freestanding (010)-oriented monoclinic ZrO₂ (P21/c) thin film with a thickness of 6 cation layers, in-plane lattice relaxed, with areas as cut, bare; one-shot HSE06 on r2SCAN+rVV10 orbitals and geometries (remark: not checked against measurements; the k-mesh can miss a band edge); ionisation energy (mean of both faces): 8.95 eV; electron affinity (mean of both faces): 3.70 eV; computed band gap (counting any surface states): 5.2 eV
β-Si₃N₄(0001) slab capped with 6.0 NH₂/nm² and 6.0 NH/nm², etch step (*N)2(*NH)Si(CH3) + HF(g) → (*N)2SiF(CH3)···*NH2 (HF adding across the Si-N back bond (to *NH)), 1.50 nm² cell; HSE06-D3(BJ)//r2SCAN+rVV10 with a CCSD(T) cluster correction (remark: not checked against measurements); adsorption energy before reaction (negative if bound): -0.71 eV; reaction energy (from the separated reactants to the product): 0.64 eV
HF-induced Si–O bond breaking in Si(OH)₃-OAs(OH)₂, a model compound for arsenic-doped oxide (AsSG), in water, 3 further explicit waters, etchant at 1 mol/L, associative path; r2SCAN-D4/SMD//B3LYP-D4 (remark: this method missed its lab check; the change with temperature is unreliable); log10 of the Eyring rate per bond in s⁻¹ (80 °C, 1 mol/L of etchant): 5.3
amorphous SiO₂ surface model (OH coverage = 4.1 nm⁻²), band of the rock of CH3 bonded to N (mixed with the antisymmetric deformation of CH3 bonded to N; the highest in wavenumber of 6 such; one mode per cell) at the reacting site after the step O-H* + SiMe2(NMe2)2 → O-SiMe(NMe2)2* + CH4, 1.5 nm² cell; r2SCAN+rVV10 (remark: not checked against measurements; one small patch, and a learned potential made the glass; the product may have lower forms); infrared intensity (per cell, field normal to the surface): 5.0 km/mol
monoclinic HfO₂ [P2₁/c], Zr interstitial, in the lowest form on its migration path; hybrid DFT (HSE06) (remark: a rival form or path lies close; not checked against measurements); relaxation volume (charge +4, Fermi level at the valence band top): 21.5 Å³; relaxation volume (charge +4, Fermi level at the conduction band bottom): 21.7 Å³
In₂O₃ (amorphous), H atom (neighbours In at 2.00 Å (which has 5 O), In at 2.03 Å (4 O); nearest O at 2.47 and 2.49 Å) at interstitial H (charge -1; as H on metal; nearest metals In at 2.0 Å, In at 2.0 Å, In at 2.6 Å, In at 2.8 Å and In at 3.4 Å); LAK on r2SCAN geometries (remark: such values missed their lab check, which had only other elements; a learned potential made the glass; usually not the lowest form at this charge); quadrupole coupling C_Q of ²H: 0.045 MHz; field-gradient asymmetry η: 0.15
Cl⁻ formation from gaseous LaCl₃ by electron-induced ion-pair dissociation, leaving LaCl₂⁺; CCSD(T)//ωB97X-D3(BJ) (remark: not checked against measurements); thermochemical threshold energy at 0 K: 7.68 eV
amorphous Al2O3 with 7.2 OH per nm², reaction [C3H4F3S]* + MoCl5 → Cl* + [C3H4F3S]MoCl4 at a full inhibitor layer of CF3C2H4SH (bound by CF3C2H4SH + OH* → C3H4SF3* + H2O; 2.7 per nm²), 1.11 nm² cell, gas at 10 Pa; transition-state theory on HSE06-D3(BJ)//r2SCAN+rVV10 (remark: not checked against measurements; no saddle was found; one patch of a glass that a learned potential made; the products lie above the transition state; the slab has a lower form; with estimated vibrations); log10 of the reaction probability per collision (400 °C): 0.0